First-principles data

## Si in place of one Rh atom 2.2 Å below the Rh(111) surface
r2SCAN+rVV10 on rescaled rev-vdW-DF2 geometries results
remark: the same calculation in rev-vdW-DF2 missed its lab check on pure metals; the slab may have a lower magnetic state
Si_Rh defect formation energy with chemical potentials from solid Si and solid Rh: -1.68 eV
seg. energy (ref. like site at depth 4.3 Å, negative favors this site): -0.44 eV

## single Ta-for-Mo substitution 5.0 Å under the terminating Si plane of tetragonal MoSi<sub>2</sub>(112)
r2SCAN+rVV10 on rescaled rev-vdW-DF2 geometries results
remark: the same calculation in rev-vdW-DF2 missed its lab check on pure metals
Ta_Mo defect formation energy with chemical potentials from solid Ta and solid Mo: 0.58 eV

## substitutional Ge atom in the top layer of Ru(10-11)
r2SCAN+rVV10 on rescaled rev-vdW-DF2 geometries results
remark: the same calculation in rev-vdW-DF2 missed its lab check on pure metals
Ge_Ru defect formation energy with chemical potentials from solid Ge and solid Ru: -1.83 eV
seg. energy (ref. like site at depth 4.4 Å, negative favors this site): -2.02 eV

## one niobium atom incorporated on the titanium sublattice of C54-type TiSi<sub>2</sub> at 1.8 Å below the silicon-terminated (111) face, a < b < c setting
RPBE on rescaled rev-vdW-DF2 geometries results
remark: the same calculation in rev-vdW-DF2 missed its lab check on pure metals; the clean surface is partly reconstructed
Nb_Ti defect formation energy with chemical potentials from solid Nb and solid Ti: 0.12 eV